First-principles data

| Formula | System | Method | Result |
|---|---|---|---|
| chlorine-passivated (2×1) reconstruction of the germanium (001) surface, outside the reaction site | reaction SiH2Cl2(g) → SiH2Cl* + Cl* (dissociative adsorption) at the two atoms of one dimer (bare Ge and bare Ge), 2.56 nm² simulation cell | r2SCAN+rVV10 | Si-Ge distance at the transition state (a bond that the reaction forms) 2.73 Å; Cl-Ge distance at the transition state (a bond that the reaction forms) 2.31 Å; Si-Cl distance at the transition state (a bond that the reaction breaks) 2.43 Å; lower bound on the transition state's imaginary frequency 164 cm-1 |
| clean Si(001)-2×1, with its top two layers of Ge | reaction Si2H6(g) → Si2H5* + H* (dissociative adsorption) at the two atoms of one dimer (bare Ge and bare Ge), 2.36 nm² cell | r2SCAN+rVV10 | Si-Ge distance at the transition state (a bond that the reaction forms) 2.86 Å; H-Ge distance at the transition state (a bond that the reaction forms) 1.60 Å; Si-H distance at the transition state (a bond that the reaction breaks) 1.99 Å; lower bound on the transition state's imaginary frequency 178 cm-1 |